DFT results

* Bi3Sb3Se2STe6, sheet: TPSS (remark: doubtful) ionization potential (IP) 5.91 eV
* GeSe, two-dimensional crystal, biaxial strain ε_∥ = +1%: HSE06@PBE ionization potential (IP) 4.57 eV
* SnSe, sheet, on the lattice of GeSe: HSE06@PBE ionization potential (IP) 4.36 eV
* Sb₂S₃, two-dimensional crystal, biaxial strain ε_∥ = +2.25%: PBE ionization potential (IP) 5.57 eV
* In3Al2GaS6, sheet: HSE06@PBE (remark: doubtful) ionization potential (IP) 7.26 eV
* PbFI, two-dimensional crystal, biaxial strain ε_∥ = +0.75%: vdW-DF-cx ionization potential (IP) 6.55 eV
* ZnGeCl₆, two-dimensional crystal, lattice fixed to that of CdGeCl₆: HSE06@PBE ionization potential (IP) 8.87 eV
* HfZrN2Br2, sheet, +6% uniaxial strain in its plane, at right angles to a shortest lattice vector: LDA ionization potential (IP) 6.51 eV
* SnSSe, two-dimensional crystal: r2SCAN (remark: doubtful) ionization potential (IP) 6.71 eV
* Ge2S3Se, sheet: PBE (remark: doubtful) ionization potential (IP) 5.88 eV
* WTe2, sheet: SCAN ionization potential (IP) 4.82 eV
* WMoS₄, two-dimensional crystal: SCAN ionization potential (IP) 6.02 eV